{"compound": "Cu13Al2SnS16", "space_group": "Cm", "method": "r²SCAN", "second-largest principal plasma energy ħω_p as a fraction of the largest": 0.71, "solar-weighted absorptance of a planar surface [%]": 72, "T_vis (daylight, 200 nm thick film) [%]": 0.00, "plasmonic figure of merit −ε′/ε″ at 555 nm": 0.00, "reflectance at 555 nm [%]": 26, "reflectance difference between polarizations at 555 nm [points]": 18}
{"compound": "WAl4", "space_group": "No. 8", "method": "r²SCAN", "second-largest principal plasma energy ħω_p as a fraction of the largest": 0.69, "solar-weighted absorptance of a planar surface [%]": 49, "T_vis (daylight, 10 nm thick film) [%]": 17, "plasmonic figure of merit −ε′/ε″ at 350 nm": 0.00, "reflectance at 350 nm [%]": 54, "reflectance difference between polarizations at 350 nm [points]": 1}
{"compound": "YGe3", "space_group": "No. 65", "method": "r²SCAN", "second-largest principal plasma energy ħω_p as a fraction of the largest": 0.96, "solar-weighted absorptance of a planar surface [%]": 35, "T_vis (daylight, 10 nm thick film) [%]": 27, "plasmonic figure of merit −ε′/ε″ at 633 nm": 0.45, "reflectance at 633 nm [%]": 65, "reflectance difference between polarizations at 633 nm [points]": 26}
{"compound": "IrTe2", "space_group": "C2/m", "method": "r²SCAN", "second-largest principal plasma energy ħω_p as a fraction of the largest": 0.93, "solar-weighted absorptance of a planar surface [%]": 49, "plasmonic figure of merit −ε′/ε″ at 1550 nm": 0.00, "reflectance at 1550 nm [%]": 57, "reflectance difference between polarizations at 1550 nm [points]": 13}
{"compound": "Tb2Rh5P2", "space_group": "No. 123", "method": "r²SCAN", "second-largest principal plasma energy ħω_p as a fraction of the largest": 1, "solar-weighted absorptance of a planar surface [%]": 41, "T_vis (daylight, 200 nm thick film) [%]": 0.00, "plasmonic figure of merit −ε′/ε″ at 555 nm": 0.29, "reflectance at 555 nm [%]": 60, "reflectance difference between polarizations at 555 nm [points]": 4}
{"compound": "Ba3La2Ge2Se4", "space_group": "No. 194", "method": "r2SCAN+rVV10", "second-largest principal plasma energy ħω_p as a fraction of the largest": 1, "solar-weighted absorptance of a planar surface [%]": 66, "T_vis (daylight, 200 nm thick film) [%]": 0.00, "plasmonic figure of merit −ε′/ε″ at 555 nm": 0.00, "reflectance at 555 nm [%]": 25, "reflectance difference between polarizations at 555 nm [points]": 3}
{"compound": "AgCuHgGeSe4", "space_group": "I-4", "method": "r2SCAN+rVV10", "remark": "only rough, in a semimetal", "second-largest principal plasma energy ħω_p as a fraction of the largest": 1}
{"compound": "Hf3Sn5S12", "space_group": "R-3m", "method": "r2SCAN+rVV10", "second-largest principal plasma energy ħω_p as a fraction of the largest": 1, "solar-weighted absorptance of a planar surface [%]": 67, "T_vis (daylight, 200 nm thick film) [%]": 6, "plasmonic figure of merit −ε′/ε″ at 555 nm": 0.00, "reflectance at 555 nm [%]": 21, "reflectance difference between polarizations at 555 nm [points]": 17}
{"compound": "ScNi4In", "space_group": "F-43m", "method": "r²SCAN", "second-largest principal plasma energy ħω_p as a fraction of the largest": 1, "solar-weighted absorptance of a planar surface [%]": 38, "T_vis (daylight, 10 nm thick film) [%]": 30, "plasmonic figure of merit −ε′/ε″ at 633 nm": 0.34, "reflectance at 633 nm [%]": 56, "reflectance difference between polarizations at 633 nm [points]": 0}
{"compound": "Sc4PdAu5", "space_group": "No. 123", "method": "r²SCAN", "second-largest principal plasma energy ħω_p as a fraction of the largest": 1, "solar-weighted absorptance of a planar surface [%]": 49, "CIELAB a* − b*": 4.0}
{"compound": "Mg2TiTaWN5", "space_group": "No. 186", "method": "r²SCAN", "second-largest principal plasma energy ħω_p as a fraction of the largest": 1, "solar-weighted absorptance of a planar surface [%]": 57, "T_vis (daylight, 10 nm thick film) [%]": 39, "plasmonic figure of merit −ε′/ε″ at 633 nm": 0.00, "reflectance at 633 nm [%]": 34, "reflectance difference between polarizations at 633 nm [points]": 27}
{"compound": "D03 TaW3", "method": "r²SCAN", "second-largest principal plasma energy ħω_p as a fraction of the largest": 1, "solar-weighted absorptance of a planar surface [%]": 37, "T_vis (daylight, 10 nm thick film) [%]": 22, "plasmonic figure of merit −ε′/ε″ at 633 nm": 0.22, "reflectance at 633 nm [%]": 59, "reflectance difference between polarizations at 633 nm [points]": 0}